Computed values

| Formula | Symmetry | Case | Theory | Remark | Result |
|---|---|---|---|---|---|
| Fe2Al | I41/amd | (110) surface, 3.8 Å film | HISS | - | N(E) within ~0.2 eV of E$_{F}$ 0.253 states/eV per atom; largest atomic spin magnetic moment 3.192 Bohr magnetons |
| okayamalite (Ca$_{2}$B$_{2}$SiO$_{7}$) | - | (100) surface plane, slab thickness = 10.6 Å | HSEsol | - | calculated minimum vertical band gap 6.236 eV |
| Pb$_{3}$CdS$_{2}$Se$_{2}$(11$\bar{2}$0) slab | R$\bar{3}$m | slab thickness = 6.2 Å | PET-MAD-S 1.6 (machine-learned potential) | - | specific surface energy 0.47 J/m^2 |
| Mg-Cu-Zn compound Mg$_{4}$Cu$_{5}$Zn | P4/mmm | (110) surface plane, slab thickness = 8.7 Å | PBEsol | - | E$_{vac}$ − E$_{F}$ 3.90 eV |
| SiSn | Imm2 | neutral silicon-site vacancy (site 1 of 5), 30-atom cell, Sn-rich growth conditions | PBEsol | - | defect formation enthalpy ΔH$_{f}$ 1.83 eV |
| Hf-Fe-Au compound Hf$_{5}$Fe$_{2}$Au | I4/mcm | neutral iron-site vacancy, 32-atom supercell, elemental reference states | HSE06 | doubtful: it includes the strain energy of another functional's geometry | defect formation enthalpy ΔH$_{f}$ 0.03 eV |
| V-Fe-Ir compound V$_{6}$FeIr | Pm$\bar{3}$ | iron-site aluminum, 1/4 substitution | r2SCAN+rVV10 | - | N(E) within ~0.4 eV of E$_{F}$ 0.784 states/eV per atom |
| Sb$_{4}$Se$_{3}$Te$_{3}$ | - | antimony-site tin (site 1 of 4) in a sheet, 25% Sn substitution | WC | doubtful | E$_{vac}$ − E$_{F}$ 5.04 eV |
| VN (vanadium mononitride) | I4$_{1}$md | vanadium-site lead, 1/18 substitution | LDA | doubtful: the moment doesn't fit the electron count, so bands are partly filled on this k-mesh | net spin magnetisation per cell 0.619 Bohr magnetons; largest atomic spin magnetic moment 0.146 Bohr magnetons |
| Cu$_{4}$MnNiGe$_{2}$S$_{8}$ | Amm2 | - | r2SCAN | - | N(E) within ~0.4 eV of E$_{F}$ 0.307 states/eV per atom; spin polarisation of the electronic states near the Fermi level 2.37 %; largest atomic spin magnetic moment 4.104 Bohr magnetons |
| KAsF$_{6}$ (potassium hexafluoroarsenate(V)) | C2/m | (001) surface plane, slab thickness = 8.4 Å | LDA | - | calculated E$_{g}$ 5.72 eV |
| Sn-Ag-In-Bi compound SnAg$_{2}$InBi | P3m1 | - | vdW-DF3-opt2 | doubtful: it includes the strain energy of another functional's geometry | formation enthalpy 0.05 eV atom⁻¹ |